Computed values

NbWMo<sub>4</sub> (Cmm2)
functional: DFT (PBEsol)
minimum optical phonon frequency ω<sub>min</sub> at the Γ point (imaginary modes negative): 68.45 1/cm